DFT results

Crystal & Space group & Case & Functional & Remark & Result \\
\hline
gas-phase reaction MnCp2 + H2O → MnCp(OH) + CpH & - & - & PBE0-D3(BJ) & a ground state's spin is unsure & absolute wavenumber of the transition state's imaginary normal mode 893 1/cm; d$_{TS}$(O-H), breaking bond 1.378 Å; d$_{TS}$(Mn-C), breaking bond 3.200 Å; d$_{TS}$(C-H), forming bond 1.292 Å; d$_{TS}$(Mn-O), forming bond 1.971 Å \\
cubic gold & Fm$\bar{3}$m & freestanding (100) thin film (t = 0.41 nm), 2 atomic layers, 300 K, current along [011] & RPBE on rescaled r2SCAN geometries & not checked against measurements & G$_{ball}$/W 5.18 G₀/nm; ballistic electrical conductance divided by cross-section area 0.956 ×10¹⁵ S/m²; ballistic conductance per unit area relative to bulk 1.10; conductivity normalised by its bulk value at the same constant τ 1.12 \\
Mo(110) with one threefold-site O atom per two top-layer Mo atoms (2×1 periodicity) & - & C atom (bonded to 3 H and N; one of 2 alike) of intact adsorbed HNMe2, coverage 0.89 per nm² & RPBE ΔSCF on r2SCAN+rVV10 geometries & its lab check passed, but had no case like this & E$_{B}$(C 1s) (E$_{F}$ = 0, calibrated to one experimental line) 285.75 eV \\
RP-phase Ca$_{4}$Sn$_{3}$O$_{10}$ & - & stress-free, space group P21/c, the ideal Ruddlesden-Popper cell's axes a ≤ b & DFT (PBEsol) & the same calculation in PBEsol on the r2SCAN+rVV10 structure missed its lab check; the Ruddlesden-Popper cell can't hold tilts that may lower it & high-frequency dielectric constant along a 4.21; ε$_{∞}$ (E ∥ b) 4.21; high-frequency dielectric constant along c 4.14 \\
amorphous gallium zinc oxide with an atomic Ga:Zn ratio of 1:5 & - & Zn atom (bonded to 5 O; 3.81 Å from the defect) at an O vacancy holding one H (charge -1; as H on metal; the missing O was bonded to 4 Zn; nearest metals Zn at 1.4 Å, Zn at 1.6 Å, Zn at 1.8 Å, Zn at 2.2 Å and Zn at 3.6 Å) & LAK on r2SCAN geometries & such values missed their lab check; a learned potential made the glass; metals trap two of the electrons, and in HSE06 such forms are almost never as stable as charge +1 & ⁶⁷Zn quadrupolar coupling constant C_Q -12.5 MHz \\
monoclinic HfO$_{2}$(001), hydroxylated, with 7.6 bridging OH groups per square nanometre & - & etch step *Hf + *OH + HF(g) + H2O(g) → *Hf-F + H2O(g) + H2O(g) (HF turning OH into H2O, with H2O as the proton's relay), 1.06 nm² cell & rev-vdW-DF2//r2SCAN+rVV10 & not checked against measurements; a better way to the gas may need less; a lower path may exist; the barrier may be largely the molecule's release from another site & overall barrier including desorption (largest rise from any state to a later one) 1.67 eV \\
gaseous RuOF4 & - & - & ωB97M-V//PBE0-D3(BJ) & - & energy of the triplet relative to the singlet 43.7 kJ/mol \\
hafnon (hafnium silicate) & - & oxygen-site nitrogen (NO), charge -1, Cs symmetry, local vibrational mode: the 2nd highest of 2, in a phonon gap & RPBE at r2SCAN's lattice & its lab check passed, but had no case like this; may lie within the host's longitudinal optical band & ν$_{harm}$ 688 1/cm \\
single Ru interstitial in amorphous SiOₓ, x = 1.5 & - & Fermi level at mid-gap & r2SCAN+rVV10 on r2SCAN geometries & not checked against measurements; the glass is a bond-switching model & equilibrium charge state 0.00 e \\
Ti-doped Σ13 (320)[001] symmetric tilt GB in fcc Cu & - & 1.45 solute atoms per nm² & r2SCAN meta-GGA & this method missed its lab check & minimum segregation energy over all sites, relative to the most stable bulk Cu site (negative if bound) -0.57 eV \\
zinc-blende cadmium sulfide & F$\bar{4}$3m & cadmium-site ruthenium (RuCd), with the pure elements as reservoirs & HSE06 hybrid DFT & a hybrid suits this metal reservoir poorly; not checked against measurements & formation energy (E$_{F}$ = E$_{g}$/2) 2.39 eV; favoured charge state with the Fermi energy at the middle of the band gap 1 e; formation energy (charge +2, Fermi level at VBM) 0.61 eV; formation energy (charge +1, Fermi level at VBM) 1.34 eV; formation energy (charge 0, Fermi level at VBM) 2.42 eV \\
Ge-doped GaAs (F-43m, 6.9×10²⁰ cm⁻³, 3.12% of As sites substituted) & - & periodic array of neutral dopants, at the undoped r2SCAN lattice, no spin-orbit coupling & TASK on r2SCAN geometries & not checked against measurements & carrier group velocity at the Fermi surface divided by that of the pristine host band, corrected for the array's zone folding 1.01; spectral weight of the unfolded band at the Fermi surface 88 %; projection of the band onto Ge atoms at the Fermi surface 7.7 %; band weight on replaced host atom (undoped, at FS) 2.3 % \\
gas-phase reaction La(NiPr2)3 → LaH(NiPr2)2 + iPrN=CMe2 & - & - & PBE0-D3(BJ) & not checked against measurements & reaction enthalpy change, ΔH$_{rxn}$ (298 K) 184.5 kJ mol⁻¹; ΔS of reaction at T = 298 K and p = 1 bar 209 J/(mol K) \\
ScI3 adsorbed on Sc/Si-terminated ScSi(010) (axes c < a < b) & - & - & detailed balance with unit sticking on r2SCAN+rVV10//rev-vdW-DF2 & the same calculation in rev-vdW-DF2 missed its lab check on binding energies & log10 of the desorption rate constant in s⁻¹ at 200 °C -28.5; log10 of the desorption rate constant in s⁻¹ at 300 °C -20.5; log10 of the desorption rate constant in s⁻¹ at 400 °C -14.8 \\
*C$_{2}$H$_{4}$ → *CH$_{2}$CH + *H on C54-TiSi$_{2}$(111) (Si-terminated) & - & - & optB88-vdW//rev-vdW-DF2 & the same calculation in rev-vdW-DF2 missed its lab check & barrier height from the adsorbed reactant to the transition state 0.74 eV; E$_{TS}$ relative to the gas-phase reactant -0.03 eV \\
amorphous indium gallium oxide with an atomic In:Ga ratio of 3:1 & - & O atom (neighbours In at 2.07 Å (which has 5 O), In at 2.10 Å (5 O), In at 2.43 Å (6 O), In at 2.43 Å (6 O)), defect-free, quenched sample 3, 1 eV broadening, energy scale calibrated to ZnO's measured peak & LAK with a full core hole on r2SCAN geometries & such values missed their lab check; a learned potential made the glass & onset energy of the oxygen K-edge NEXAFS spectrum at the 0.25 Mb level 531.43 eV; E$_{centroid}$ (O K-edge XAS, 528–548 eV) 537.87 eV; oxygen K-edge absorption peak energy (1st of 3 peaks) 532.9 eV; absorption peak position E$_{peak}$ at the O K edge (peak 2 of 3) 538.4 eV; O K-edge XANES peak position (peak 3 of 3) 543.2 eV \\
CoSi2 & Fm-3m & fluorite-type structure, in uniaxial strain normal to (100), lateral lattice held & r2SCAN meta-GGA & run without spin, though a magnetic state lies lower at the highest stress & d(Si–Si) (most elongated Si–Si bond, tensile strain ε = 0%) 2.656 Å; d(Si–Si) (most elongated Si–Si bond, tensile strain ε = 1.2%) 2.688 Å; d(Si–Si) (most elongated Si–Si bond, tensile strain ε = 3%) 2.736 Å; d(Si–Si) (most elongated Si–Si bond, tensile strain ε = 6%) 2.816 Å; d(Si–Si) (most elongated Si–Si bond, tensile strain ε = 9%) 2.895 Å; d(Si–Si) (most elongated Si–Si bond, tensile strain ε = 12%) 2.975 Å \\
amorphous indium gallium oxide with an atomic In:Ga ratio of 1:1 & - & O atom (bonded to 2 In and 2 Ga at 1.94 to 2.42 Å), defect-free, quenched sample 1 & HSE06 on r2SCAN geometries & such values missed their lab check; a learned potential made the glass & ¹⁷O QCC (C_Q) 3.05 MHz \\
wurtzite AlN with Be on 4.17% of the cation sites and Zr on 4.17% of the cation sites & - & stress-free, one quasi-random Al44Be2Zr2N48 cell, single domain & DFT-LDA & not checked against measurements & elastic modulus C11 375 GPa; elastic modulus C12 144 GPa; elastic modulus C13 120 GPa; elastic modulus C33 338 GPa; elastic modulus C44 110 GPa \\
phosphorus on the indium site near the HfO$_{2}$/InP(001) interface (In-terminated InP) & - & 3.6 Å into the InP from interface 1, the upper cation-terminated (001) face of InP against HfO2, at a site bonded to 4 P & r2SCAN meta-GGA & one site in one model; includes a wider rearrangement of the stack; its depth differs with its charge; the same calculation in HSE06 missed its lab check & (+2/0) charge transition level above the VBM of InP 0.93 eV \\
reaction Mo(N(CH3)2)4(NH)* → Mo(HN(CH3)2)(N(CH3)2)3N* on Mo/N-terminated β-Mo2N(001) & - & - & harmonic transition-state theory on rev-vdW-DF2 & this method missed its lab check on barriers & log10 of the forward rate constant in s⁻¹ at 200 °C -2.2; log10 of the forward rate constant in s⁻¹ at 300 °C 0.4; log10 of the forward rate constant in s⁻¹ at 400 °C 2.2; log10 of the reverse rate constant in s⁻¹ at 300 °C 6.0 \\
alpha-germanium & - & substitutional calcium (CaGe), charge -2, Ca relaxed off the site, like an interstitial beside a vacancy, no free-carrier scattering, 1e20 defects/cm³ & r2SCAN + T-matrix and Boltzmann transport & this method missed its lab check on dopants that give free carriers & average defect scattering rate of 0.5 THz phonons from mass contrast alone 0.0022 ns⁻¹; average defect scattering rate of 1 THz phonons from mass contrast alone 0.037 ns⁻¹; average defect scattering rate of 1.5 THz phonons from mass contrast alone 0.23 ns⁻¹; average defect scattering rate of 2 THz phonons from mass contrast alone 1.6 ns⁻¹; average defect scattering rate of 3 THz phonons from mass contrast alone 8.3 ns⁻¹; average defect scattering rate of 4 THz phonons from mass contrast alone 6.6 ns⁻¹ \\
4-layer stack of H-MoTe2 in AbA CaC BcB CbC stacking & - & sites lettered from the bottom, anions in capitals & DFT-LDA & not checked against measurements; the LDA lacks long-range dispersion & E$_{b}$ per interface 14.28 meV/Å² \\
α-Al2O3 & R-3c & interstitial C, charge +4, no free-carrier scattering, averaged over directions & HSE06 (partly with r2SCAN force constants) + T-matrix and Boltzmann transport & the same calculation in r2SCAN missed its lab check on dopants that give free carriers; the defect's scattering is probably a little low & n$_{defect}$ for a 10% reduction in κ$_{L}$ at room temperature 2.6e+19 cm⁻³; n$_{defect}$ for a 50% reduction in κ$_{L}$ at room temperature 4.8e+20 cm⁻³ \\